Computed values

Task: estimate the rev-vdW-DF2 result for the band of the umbrella of CH3 bonded to Si (3 modes per cell) at the reacting site before the step O-SiMe3* + AlCl3 → O-AlCl2* + SiMe3Cl (earlier: SiMe3(NMe2) binds at O-H and loses NMe2 as HNMe2) on alpha-cristobalite SiO<sub>2</sub> (101) surface carrying 4.9 × 10¹⁴ single silanols/cm² (simulation cell of 1.6 nm²) (remark: such values missed their lab check in r2SCAN+rVV10).
Answer: harmonic wavenumber (intensity-weighted mean) 1243 cm-1